Simulation summary

Zn2NiMg8 [C2/m] by DFT (r2SCAN) => nickel 3d density of states at the Fermi energy per eV per nickel atom 0.33, zinc 3d density of states at the Fermi energy per eV per zinc atom 0.003
Ca2NiO4 [I4/mmm] by r2SCAN+U => calcium 3d density of states at the Fermi energy per eV per calcium atom 0.041, nickel 3d density of states at the Fermi energy per eV per nickel atom 0.13, oxygen 2p density of states at the Fermi energy per eV per oxygen atom 0.75
Au4Cu3Mn [Pmma] by DFT (r2SCAN) => manganese 3d density of states at the Fermi energy per eV per manganese atom 0.29, copper 3d density of states at the Fermi energy per eV per copper atom 0.092, gold 5d density of states at the Fermi energy per eV per gold atom 0.066
Co2YGe2 [P4/nmm] by DFT (r2SCAN) => yttrium 4d density of states at the Fermi energy per eV per yttrium atom 0.59, cobalt 3d density of states at the Fermi energy per eV per cobalt atom 0.82, germanium 4s density of states at the Fermi energy per eV per germanium atom 0.022, germanium 4p density of states at the Fermi energy per eV per germanium atom 0.28
Al9Ni3Zr2 [C2/c] by DFT (r2SCAN) => zirconium 4d density of states at the Fermi energy per eV per zirconium atom 1.05, nickel 3d density of states at the Fermi energy per eV per nickel atom 0.36, aluminum 3p density of states at the Fermi energy per eV per aluminum atom 0.17
Ga3CuMg3 [C2/m] by DFT (r2SCAN) => copper 3d density of states at the Fermi energy per eV per copper atom 0.084, gallium 4s density of states at the Fermi energy per eV per gallium atom 0.055, gallium 4p density of states at the Fermi energy per eV per gallium atom 0.50
Ag2Cs3I7 [I4/mmm] by r2SCAN+rVV10 => silver 4d density of states at the Fermi energy per eV per silver atom 0.23, iodine 5p density of states at the Fermi energy per eV per iodine atom 0.31
CrMnIr2 [P4/mmm] by DFT (r2SCAN) => chromium 3d density of states at the Fermi energy per eV per chromium atom 0.83, manganese 3d density of states at the Fermi energy per eV per manganese atom 0.42, iridium 5d density of states at the Fermi energy per eV per iridium atom 0.64